| Formula | Space group | Case | Theory | Remark | Volume per atom [A^3/atom] |
|---|---|---|---|---|---|
| Y₃LuZn₂In₂ | No. 107 | - | DFT (r2SCAN) | - | 24.0 |
| Mg₂SeS | No. 129 | periodic 4/4 multilayer | DFT (r2SCAN) | - | 19.0 |
| La₆Sn₂ON | No. 225 | - | BEEF-vdW | - | 26.6 |
| CaCu₄P₂ | No. 166 | - | r2SCAN+SOC | - | 14.7 |
| Cd₂Sn₂PSb₃ | No. 5 | - | hybrid DFT (HSE06) | - | 32.2 |
| FeTaF₆ | No. 225 | +1% [001] uniaxial strain | r2SCAN+rVV10 | - | 16.2 |
| Ga₃AlSb₂As₂ | No. 38 | - | mBEEF | - | 25.8 |
| Ti4As4TeSe3 | C2 | - | DFT (PBEsol) | doubtful: it relaxed to a cell whose proportions differ from the given one's by over 8% | 17.9 |